ScCr4C4 in I4/m, #87, on the lattice of YCr4C4 by PBEsol -> electronic DOS in a window of about ±0.2 eV centered on the Fermi energy 0.855 states/eV per atom
C2HgN2S2 in Cmce, #64 by r2SCAN -> calculated band gap 1.87 eV
NpPd2Si2 in I4/mmm, #139, +1.2% biaxial strain in the (110) plane by PBEsol (remark: not the ground state) -> electronic DOS in a window of about ±0.2 eV centered on the Fermi energy 1.779 states/eV per atom, spin polarisation near the Fermi level 62.77 %, E_strained − E_unstrained 2.388 meV atom⁻¹, average in-plane stress (σxx + σyy)/2 (tensile > 0) 2.129 GPa
Ba4MgO5 in I4/m, #87 by PBEsol -> V/N 18.3 Å^3/atom
C8H5IN4 in P-1, at 3 GPa by DD-RSH-CAM -> calculated direct gap Eg,dir 4.523 eV
C6H14Cl4CoSb2 in P21/c by HSE06+D3 -> magnetic moment 0.11 Bohr magnetons per atom
RbIn2TiCl6 in R3, #146, -0.75% biaxial strain in the (0001) plane by PBEsol -> relative change in the (0001) interplanar spacing 1.476 %
ZrAgZn in P-62m, #189 by rev-vdW-DF2 -> electronic DOS in a window of about ±0.2 eV centered on the Fermi energy 0.809 states/eV per atom
Mn8V3CrIr4 in Pm-3m, #221, on the lattice of Ti8V3CrIr4 by PBEsol+DMFT -> maximum long-time d-shell magnetic moment in the paramagnetic phase 4.114 μ_B, highest instantaneous on-site magnetic moment of the d electrons 4.243 μ_B
Ti2Fe2RhPdAl2 in P-4m2, #115 by rVV10 -> V/N 13.7 Å^3/atom
CuAu-ordered CuInS2 by HSE06 -> E_onset (α = 10 μm⁻¹) 2.889 eV, reflectivity at 589 nm 20.00 %, index of refraction n for 589 nm light 2.605, 589 nm extinction coefficient 0.166, index of refraction n for 193 nm light 2.422, 193 nm extinction coefficient 1.413 [measured: CuInS2 (chalcopyrite, I-42d): refractive index 2.6]
Sc2NbSbO8 in Cmmm, #65 by r2SCAN -> CBM effective mass 0.82 m0
HfCo3 in Pm-3m by SevenNet-l3i5 (machine-learned potential) -> V/N 13.0 Å^3/atom
CuTa2W5 in Pm, #6 by HSE06 -> electronic DOS in a window of about ±0.2 eV centered on the Fermi energy 0.442 states/eV per atom
Cd2HgZn2Te5 in R3m, #160 by r2SCAN -> hole effective mass (harmonic mean over directions) 0.182 m0
EuSe2 in I4/mmm by OFR2 -> spin polarisation near the Fermi level 90.30 %, highest spin moment of any atom 6.140 μ_B